compound; space group; system; theory; remark; γ_surf [J/m2]
V3Mo2Rh; P4/mmm; (110) surface, 4.3 Å film; MACE-MPA-0 (machine-learned potential); -; 2.31
(100) orthorhombic FrGaP surface; Immm, no. 71; slab thickness = 3.9 Å; r²SCAN; -; 0.45
Sr2AlGeAs; P21/m; (100) surface, 14.6 Å film; PET-OMat-S (machine-learned potential); -; 0.28
RhPt2Pd8; C2/m; (001) surface, 11.8 Å film; HSE; doubtful: it includes the strain energy of another functional's geometry; 1.85
(112̄0) hexagonal Pt₂SnBi surface; P6̄m2, no. 187; slab thickness = 4.2 Å; GGA-PBEsol; -; 0.69
IrRh2Co4; C2/m; (100) surface, 8.5 Å film; HSE; doubtful: it includes the strain energy of another functional's geometry; 1.92
Sc2CoAs; Amm2; (010) surface, 10.7 Å film; GGA-PBEsol; -; 1.62
(001) cubic Mo₃Zn₂N surface; P4₁32, no. 213; slab thickness = 6.7 Å; r2SCAN+D3(BJ); -; 3.01
(110) tetragonal Mg₄Ga₂N surface; I4₁/amd, no. 141; slab thickness = 7.5 Å; r2SCAN+D4; doubtful: it includes the strain energy of another functional's geometry; 1.36
(101̄0) rhombohedral SrMg₂Au₄Al surface; R3̄m, no. 166; slab thickness = 5.2 Å; HSE; doubtful: it includes the strain energy of another functional's geometry; 0.83
Au2Cu3Al2; C2/m; (001) surface, 6.3 Å film; r2SCAN+SOC; doubtful: it includes the strain energy of another functional's geometry; 1.25
(110) monoclinic CoCr₂Se₄ surface; C2/m, no. 12; slab thickness = 6.8 Å; GGA-PBEsol; doubtful; 0.73
(100) tetragonal YFeIrSi₂ surface; I4̄m2, no. 119; slab thickness = 6.0 Å; r²SCAN; -; 2.08
(110) orthorhombic CsAlSe₂ surface; Ama2, no. 40; slab thickness = 11.0 Å; PET-MAD-S 1.6+D3(BJ) (machine-learned potential); -; 0.52
(110) cubic Sc₂PtPd surface; Fm3̄m, no. 225; slab thickness = 6.9 Å; MS-PBEl; doubtful: it includes the strain energy of another functional's geometry; 1.29
(112̄0) rhombohedral Co₂NiCu surface; R3m, no. 160; slab thickness = 4.9 Å; r²SCAN; doubtful: it includes the strain energy of another functional's geometry; 2.36
(010) monoclinic AgGeSiP₃ surface; Cm, no. 8; slab thickness = 7.5 Å; GGA-PBEsol; -; 0.69
(010) orthorhombic AgGaS₂ surface; Pna2₁, no. 33; slab thickness = 4.0 Å; r²SCAN; -; 0.38
(112̄0) rhombohedral Sc₄PtAu₂Zn surface; R3̄m, no. 166; slab thickness = 7.0 Å; HSE; doubtful: it includes the strain energy of another functional's geometry; 1.29
CdZn4SeTe4; Imm2; (100) surface, 8.6 Å film; GGA-PBEsol; -; 0.33
(100) tetragonal CaScSb surface; I4/mmm, no. 139; slab thickness = 8.9 Å; GGA-PBEsol; -; 0.99
(112̄0) rhombohedral Fe₂PtNi surface; R3̄m, no. 166; slab thickness = 5.2 Å; HSE; doubtful: it includes the strain energy of another functional's geometry; 1.75
Zr2N2O; C2/m; (110) surface, 11.7 Å film; MACE-MPA-0+D3(BJ) (machine-learned potential); -; 2.11
AlBiS2; R-3m; (11-20) surface, 5.2 Å film; GGA-PBEsol; -; 0.56
(101̄0) hexagonal Ti₆PtGe₂ surface; P6̄2m, no. 189; slab thickness = 18.6 Å; PET-OMat-S (machine-learned potential); -; 1.94
Fr5AuBr4; I4/mmm; (100) surface, 5.2 Å film; r²SCAN; -; 0.16
MgGa; Cmcm; (010) surface, 9.8 Å film; GGA-PBEsol; -; 0.77
(110) tetragonal VPt₈ surface; I4/mmm, no. 139; slab thickness = 5.9 Å; PET-OMat-S (machine-learned potential); -; 1.82
IrNi4; I4/m; (110) surface, 11.9 Å film; optPBE-vdW; doubtful: it includes the strain energy of another functional's geometry; 2.38
(100) perovskite YGaO₃ surface; Pnma, no. 62; slab thickness = 5.5 Å; r2SCAN+D3(BJ)-ATM; -; 1.56
(112̄0) rhombohedral Ba₂AgCu surface; R3m, no. 160; slab thickness = 9.2 Å; HSE; doubtful: it includes the strain energy of another functional's geometry; 0.45
(0001) trigonal Fe₂Al surface; P3̄m1, no. 164; slab thickness = 12.7 Å; HSE; doubtful: it includes the strain energy of another functional's geometry; 2.61